Q: What does rev-vdW-DF2 give for CH3OH adsorbed on Al/Cu-terminated θ-CuAl2(101)?
A: The minimum bond length from adsorbed-species oxygen to surface aluminum is 2.00 angstrom, the r_max(C–H), adsorbate-internal bonds is 1.10 angstrom, the d(C–O) in the adsorbate is 1.46 angstrom and the d(O–H) in the adsorbate is 1.00 angstrom.